Compound, Case, Method, Remark, "Arrhenius activation energy Ea with the adsorbed state as initial state, T = 250 °C [eV]", log10[k(250 °C)/s⁻¹] for the adsorbed precursor state reacting, log10 of the reverse rate constant in s⁻¹ at 250 °C, log10 of the reactive uptake coefficient at 250 °C
"methylated amorphous SiO2 (a model of SiOCH), with 2.8 Si-CH3 and 1.4 OH per nm²", "reaction Ru(chd)(CO)3 → Ru(chd)(CO)2* + CO (Ru(chd)(CO)3 = tricarbonyl(1,3-cyclohexadiene)ruthenium), 1.45 nm² cell, gas at 10 Pa", transition-state theory on optB88-vdW//r²SCAN+rVV10, r2SCAN+rVV10 missed its lab check on sticking probabilities; one patch of a glass that a learned potential made; the slab may have a lower form; with estimated vibrations, 1.48, -1.4, 10.2, -12.6
a-Si3N4 with an areal density of 4.3 per nm² for NH2 and 4.3 per nm² for NH, "reaction N-H* + Ru(EtCp)2 → N-Ru(EtCp)* + EtCpH (Ru(EtCp)2 = bis(ethylcyclopentadienyl)ruthenium) at a full inhibitor layer of butylamine (bound by BuNH2 → C4H11N*; 1.7 per nm²), at a gas pressure of 10 Pa, in a 1.16 nm² simulation cell", transition-state theory on HSE06-D3(BJ)//r²SCAN+rVV10, not checked against measurements; an unconfirmed saddle; its edge-sharing tetrahedra may be unusually reactive; one patch of a glass that a learned potential made; the slab has a lower form; with estimated vibrations, 2.64, -12.5, 9.0, -21.2